{"compound": "Mg2ZnO3", "space_group": "P-3m1", "system": "-3.6% uniaxial strain along [0001], other dimensions held", "method": "RPBE+D4", "remark": "without LO-TO splitting", "highest zone-center phonon frequency [cm-1]": 633}
{"compound": "TaW intermetallic", "space_group": "Cmmm, #65", "method": "PET-OMAD-S (machine-learned potential)", "remark": "without LO-TO splitting", "highest zone-center phonon frequency [cm-1]": 195}
{"compound": "Cu2CdZnO4", "space_group": "Pm", "method": "MACE-MPA-0 (machine-learned potential)", "remark": "without LO-TO splitting", "highest zone-center phonon frequency [cm-1]": 508}
{"compound": "cubic diamond (C)", "experimental value": "highest zone-centre phonon = 1332.3 cm⁻¹ (diamond, triply degenerate, only first-order mode, Raman)", "method": "GGA-PBEsol", "remark": "without LO-TO splitting", "highest zone-center phonon frequency [cm-1]": 1333}
{"compound": "Fe3CoPt4 intermetallic", "space_group": "C2/m, #12", "method": "EAM (force field)", "remark": "without LO-TO splitting", "highest zone-center phonon frequency [cm-1]": 237}
{"compound": "MoSi2-type OsAl2", "system": "-0.8% isotropic strain within the (001) plane", "method": "PET-OMAD-S (machine-learned potential)", "remark": "without LO-TO splitting", "highest zone-center phonon frequency [cm-1]": 447}
{"compound": "InAl3SbAs3", "space_group": "Cm, #8", "method": "GGA-PBEsol", "remark": "without LO-TO splitting", "highest zone-center phonon frequency [cm-1]": 354}
{"compound": "As2S3", "space_group": "C2/m, #12", "method": "rVV10", "remark": "without LO-TO splitting", "highest zone-center phonon frequency [cm-1]": 323}